HSE06 gives the H-decorated V_O near the interface between the (001) face of monoclinic HfO₂ and amorphous SiO₂ (z = 0.5 Å into m-HfO₂, with z = 0 at interface 2) (remark: one site in one model; this method missed its lab check) a (+1/-1) charge transition level above the VBM of monoclinic HfO₂ of 4.26 eV.